DFT results

According to r²SCAN+rVV10, the (112) surface of CsRb2TlAt4 [Pmm2] (remark: perhaps lowered by a distortion) has a surface formation energy of 0.19 J m⁻².
According to r2SCAN, the (331) surface of Fe2VAl [Fm-3m] (no spin) has a surface formation energy of 3.64 J m⁻².
At the r2SCAN level, a (10-11)-oriented rhombohedral O1 Zr3 surface [R-3] shows a surface formation energy of 2.00 J m⁻².
At the PBEsol level, a (2-1-13)-oriented rhombohedral Al1 Cu3 Ga4 N4 V12 surface [R3] shows a surface formation energy of 2.80 J m⁻².
According to r2SCAN, the (100) surface of SrZrO3 [Pnma] has a surface formation energy of 1.33 J m⁻².
According to PBEsol, a (01-12)-oriented trigonal Mn1 Ru2 Si2 Ti1 surface [P-3m1] (spin-paired calculation) has a surface formation energy of 2.44 J m⁻².
At the r2SCAN level, a (02-21)-oriented rhombohedral Ti15MnC15H surface [R-3m] shows a surface formation energy of 1.79 J m⁻².
According to r2SCAN, a (041)-oriented orthorhombic Be4 Li1 P3 surface [Cmcm] has a surface formation energy of 0.54 J m⁻².
At the r2SCAN level, a (11-22)-oriented trigonal SrGe2 surface shows a surface formation energy of 0.62 J m⁻².
According to r2SCAN, a (001)-oriented monoclinic Al10 Co3 Fe7 surface [P2/m] has a surface formation energy of 2.40 J m⁻².
At the r²SCAN+rVV10 level, a (0001)-oriented rhombohedral Sb2 Sn1 Te4 surface [R-3m] shows a surface formation energy of 0.16 J m⁻².
At the r2SCAN level, a (10-12)-oriented hexagonal F2 O3 Si2 surface [P6mm] (remark: may be polar) shows a surface formation energy of 1.05 J m⁻².
According to r2SCAN, a (11-21)-oriented hexagonal Pd2Si surface has a surface formation energy of 1.46 J m⁻².
According to r2SCAN, the (111) surface of Ca2B6O11 [P4bm] has a surface formation energy of 0.71 J m⁻².
According to r2SCAN, a (111)-oriented monoclinic Ge2 S5 Tl2 surface [C2/c] has a surface formation energy of 0.16 J m⁻².
At the r2SCAN level, a (001)-oriented orthorhombic Ca1 O4 Sn2 surface [Imma] shows a surface formation energy of 0.77 J m⁻².
According to r2SCAN, a (010)-oriented orthorhombic Mn3 Pd1 surface [Pmmn] has a surface formation energy of 1.70 J m⁻².
At the r2SCAN level, the (112) surface of ZrNb3Cr2Mn6 [Cm] shows a surface formation energy of 2.37 J m⁻².
At the r2SCAN level, a (20-1)-oriented monoclinic As4 Cr1 V3 Zr4 surface [P21/m] shows a surface formation energy of 1.90 J m⁻².
At the r2SCAN level, a (110)-oriented cubic Fe3 Ge1 H1 surface [Pm-3m] shows a surface formation energy of 1.51 J m⁻².
At the r²SCAN+rVV10 level, a (201)-oriented surface of hauerite (MnS2) shows a surface formation energy of 0.75 J m⁻².
At the r²SCAN+rVV10 level, a (010)-oriented orthorhombic As2 Au2 Ba1 Ca1 surface [Pnnm] shows a surface formation energy of 0.86 J m⁻².
At the r2SCAN level, a (010)-oriented monoclinic C2 Ca1 surface [P2] shows a surface formation energy of 0.57 J m⁻².
According to r2SCAN, a (10-12)-oriented hexagonal Fe1 Ru1 surface [P63/mmc] has a surface formation energy of 2.43 J m⁻².
According to r2SCAN, a (010)-oriented orthorhombic Mg1 N3 Sc1 Zr1 surface [Cmcm] has a surface formation energy of 1.23 J m⁻².
According to PBEsol, a (103)-oriented tetragonal Al2 Co1 Cr1 surface [P4/mmm] has a surface formation energy of 2.15 J m⁻².
At the r2SCAN level, a (10-11)-oriented hexagonal B3 Co4 Fe3 Lu2 surface [P6/mmm] shows a surface formation energy of 2.61 J m⁻².
According to r2SCAN, a (001)-oriented orthorhombic BiTaO4 surface has a surface formation energy of 0.94 J m⁻².
According to r2SCAN, a (211)-oriented orthorhombic Fe4 Mg1 P2 surface [Pnnm] has a surface formation energy of 1.54 J m⁻².
According to r2SCAN, a (001)-oriented tetragonal Cu2 Ga1 In1 S4 surface [I-42m] has a surface formation energy of 0.40 J m⁻².
According to r2SCAN, a (110)-oriented tetragonal La5 N6 Ni2 Sr1 surface [P4/nmm] has a surface formation energy of 0.75 J m⁻².
At the r²SCAN+rVV10 level, a (211)-oriented orthorhombic Cd1 Fr4 Sr1 Te4 surface [I222] shows a surface formation energy of 0.29 J m⁻².